Crystal  Space group  Method  Density of states within about 0.2 eV of the Fermi energy [states/eV per atom]  Spin polarisation of the electronic states near the Fermi level [%]  Highest spin magnetic moment among all atomic sites [μB]
WTi5Al2  P-4m2  HSEsol  0.718  46.41  0.797